Calculated properties

At the r2SCAN level, monoclinic Ti5NbN6 in No. 12 shows a states at the Fermi level per eV per atom of its element (Ti 3d) of 0.75, a states at the Fermi level per eV per atom of its element (Nb 4d) of 0.61 and a states at the Fermi level per eV per atom of its element (N 2p) of 0.12.
At the r2SCAN level, orthorhombic ordered Hf2.5Zr1.5N in No. 72 shows a states at the Fermi level per eV per atom of its element (Hf 5d) of 0.88, a states at the Fermi level per eV per atom of its element (Zr 4d) of 0.87 and a states at the Fermi level per eV per atom of its element (N 2p) of 0.098.
At the r2SCAN+rVV10 level, monoclinic K3Ce2PaTe6 in No. 12 shows a states at the Fermi level per eV per atom of its element (Ce 5d) of 0.48, a states at the Fermi level per eV per atom of its element (Ce 4f) of 1.65, a states at the Fermi level per eV per atom of its element (Pa 6d) of 0.54, a states at the Fermi level per eV per atom of its element (Pa 5f) of 2.34, a states at the Fermi level per eV per atom of its element (Te 5s) of 0.003 and a states at the Fermi level per eV per atom of its element (Te 5p) of 0.035.
At the r2SCAN level, Mg15Zn in P-6m2 shows a states at the Fermi level per eV per atom of its element (Zn 3d) of 0.004.
According to r2SCAN, La2Ag4Al5 in Fmmm has a states at the Fermi level per eV per atom of its element (La 5d) of 0.59, a states at the Fermi level per eV per atom of its element (La 4f) of 0.092, a states at the Fermi level per eV per atom of its element (Ag 4d) of 0.057 and a states at the Fermi level per eV per atom of its element (Al 3p) of 0.32.
At the r2SCAN level, V3Cr3B8 in Pmm2 shows a states at the Fermi level per eV per atom of its element (V 3d) of 0.66, a states at the Fermi level per eV per atom of its element (Cr 3d) of 0.90 and a states at the Fermi level per eV per atom of its element (B 2p) of 0.061.
According to r2SCAN, hexagonal Ca2PtGa3 in No. 194 has a states at the Fermi level per eV per atom of its element (Ca 3d) of 0.25, a states at the Fermi level per eV per atom of its element (Pt 5d) of 0.21, a states at the Fermi level per eV per atom of its element (Ga 4s) of 0.038 and a states at the Fermi level per eV per atom of its element (Ga 4p) of 0.34.
At the r2SCAN level, trigonal NbMo3Fe8 in No. 156 shows a states at the Fermi level per eV per atom of its element (Nb 4d) of 0.70, a states at the Fermi level per eV per atom of its element (Mo 4d) of 0.69 and a states at the Fermi level per eV per atom of its element (Fe 3d) of 0.46.
At the r2SCAN level, tetragonal SrRhBN in No. 129 shows a states at the Fermi level per eV per atom of its element (Sr 4d) of 0.052, a states at the Fermi level per eV per atom of its element (Rh 4d) of 0.79, a states at the Fermi level per eV per atom of its element (B 2p) of 0.075 and a states at the Fermi level per eV per atom of its element (N 2p) of 0.10.
At the r2SCAN level, tetragonal TiCo5Ga4 in No. 123 shows a states at the Fermi level per eV per atom of its element (Ti 3d) of 0.25, a states at the Fermi level per eV per atom of its element (Co 3d) of 0.36, a states at the Fermi level per eV per atom of its element (Ga 4s) of 0.017 and a states at the Fermi level per eV per atom of its element (Ga 4p) of 0.11.
At the r2SCAN level, CaMgIr in P-62m shows a states at the Fermi level per eV per atom of its element (Ca 3d) of 0.27 and a states at the Fermi level per eV per atom of its element (Ir 5d) of 0.41.
According to r2SCAN, V2MoRh in P4/mmm has a states at the Fermi level per eV per atom of its element (V 3d) of 1.34, a states at the Fermi level per eV per atom of its element (Mo 4d) of 0.27 and a states at the Fermi level per eV per atom of its element (Rh 4d) of 0.84.
At the r2SCAN level, orthorhombic V6FeIr in No. 38 shows a states at the Fermi level per eV per atom of its element (V 3d) of 0.57, a states at the Fermi level per eV per atom of its element (Fe 3d) of 0.50 and a states at the Fermi level per eV per atom of its element (Ir 5d) of 0.18.
At the r2SCAN level, tetragonal PrNi2Si2 in No. 139 shows a states at the Fermi level per eV per atom of its element (Pr 5d) of 0.70, a states at the Fermi level per eV per atom of its element (Ni 3d) of 0.75 and a states at the Fermi level per eV per atom of its element (Si 3p) of 0.33.
According to r2SCAN, orthorhombic Ti11Rh9Pt4 in No. 65 has a states at the Fermi level per eV per atom of its element (Ti 3d) of 0.66, a states at the Fermi level per eV per atom of its element (Rh 4d) of 0.22 and a states at the Fermi level per eV per atom of its element (Pt 5d) of 0.18.
At the r2SCAN level, BaNiAgP in P4/nmm shows a states at the Fermi level per eV per atom of its element (Ba 5d) of 0.49, a states at the Fermi level per eV per atom of its element (Ni 3d) of 0.76, a states at the Fermi level per eV per atom of its element (Ag 4d) of 0.025 and a states at the Fermi level per eV per atom of its element (P 3p) of 0.48.
At the r2SCAN level, triclinic Au2Ga13 in No. 2 shows a states at the Fermi level per eV per atom of its element (Au 5d) of 0.075, a states at the Fermi level per eV per atom of its element (Ga 4s) of 0.081 and a states at the Fermi level per eV per atom of its element (Ga 4p) of 0.29.
At the r2SCAN level, tetragonal Sc4HfIr5 in No. 123 shows a states at the Fermi level per eV per atom of its element (Sc 3d) of 0.14, a states at the Fermi level per eV per atom of its element (Hf 5d) of 0.32 and a states at the Fermi level per eV per atom of its element (Ir 5d) of 0.24.
According to r2SCAN, orthorhombic YPTe in No. 62 has a states at the Fermi level per eV per atom of its element (Y 4d) of 0.011, a states at the Fermi level per eV per atom of its element (P 3p) of 0.034, a states at the Fermi level per eV per atom of its element (Te 5s) of 0.001 and a states at the Fermi level per eV per atom of its element (Te 5p) of 0.020.
At the r2SCAN level, orthorhombic Ti2Te in No. 58 shows a states at the Fermi level per eV per atom of its element (Ti 3d) of 0.87, a states at the Fermi level per eV per atom of its element (Te 5s) of 0.007 and a states at the Fermi level per eV per atom of its element (Te 5p) of 0.066.
At the r2SCAN level, tetragonal ScNb2Pt9 in No. 123 shows a states at the Fermi level per eV per atom of its element (Sc 3d) of 0.17, a states at the Fermi level per eV per atom of its element (Nb 4d) of 2.13 and a states at the Fermi level per eV per atom of its element (Pt 5d) of 0.27.
At the r2SCAN level, monoclinic NbFe3Al2 in No. 12 shows a states at the Fermi level per eV per atom of its element (Nb 4d) of 0.29, a states at the Fermi level per eV per atom of its element (Fe 3d) of 0.91 and a states at the Fermi level per eV per atom of its element (Al 3p) of 0.18.
At the r2SCAN+rVV10 level, monoclinic RbFeCrTe3 in No. 11 shows a states at the Fermi level per eV per atom of its element (Fe 3d) of 0.38, a states at the Fermi level per eV per atom of its element (Cr 3d) of 0.080, a states at the Fermi level per eV per atom of its element (Te 5s) of 0.003 and a states at the Fermi level per eV per atom of its element (Te 5p) of 0.19.
At the r2SCAN+rVV10 level, monoclinic La6IrS5 in No. 12 shows a states at the Fermi level per eV per atom of its element (La 5d) of 0.93, a states at the Fermi level per eV per atom of its element (La 4f) of 0.098, a states at the Fermi level per eV per atom of its element (Ir 5d) of 0.15 and a states at the Fermi level per eV per atom of its element (S 3p) of 0.056.